Simulation summary

| Compound | Symmetry | Theory | Bulk modulus [GPa] |
|---|---|---|---|
| BaAlAuGa2 | Imm2 | PET-OMat-S (machine-learned potential) | 52 |
| CaIn2S3O | Cm | HSE06 hybrid DFT | 60 |
| MgZnIn | F-43m | PET-OMat-S (machine-learned potential) | 45 |
| Ti3RuAl3Sn2 | P-62m | MACE-MPA-0 (machine-learned potential) | 102 |
| YAl3Hf2N4 | Cm | rVV10 | 120 |
| BaZnGeSi2 | I-4m2 | DFT (PBEsol) | 66 |
| NbSi5C6 | P3m1 | PET-OMat-S (machine-learned potential) | 200 |
| ZnCd4Se5 | I-4 | DFT (PBEsol) | 54 |
| Co2Ge2Si | P-3m1 | HISS | 194 |
| MgGa2SnN4 | I-42m | DFT (PBEsol) | 156 |
| NbTaCr | Imma | MACE-MPA-0 (machine-learned potential) | 202 |
| ZrTiNSe | R3m | PET-OMat-S (machine-learned potential) | 151 |
| VWC | P31m | DFT (PBEsol) | 312 |
| Ti5NbCN5 | P3m1 | SevenNet-0 (machine-learned potential) | 281 |
| Ti4CdC2P | P-6m2 | DFT (PBEsol) | 148 |
| SrNiRuSiGe | C2221 | PET-OMat-S (machine-learned potential) | 78 |
| lithium stannate | Cmc21 | PET-MAD-S 1.6 (machine-learned potential) | 63 |
| Ba2Ag2S2Se | C2/m | SevenNet-l3i5 (machine-learned potential) | 42 |
| MnCr2CuN | P4/mmm | HSE06 hybrid DFT | 39 |
| CdHg4Zn3S8 | P3m1 | Stillinger-Weber (force field) | 81 |
| KBeAs | P-6m2 | MACE-MPA-0 (machine-learned potential) | 42 |
| Au3VTe4 | P-43m | PET-MAD-S 1.6 (machine-learned potential) | 33 |
| Mg2LaPd2 | I4/mmm | PET-OMat-S (machine-learned potential) | 68 |
| MoZn2Ga | P4/mmm | HSE06 hybrid DFT | 147 |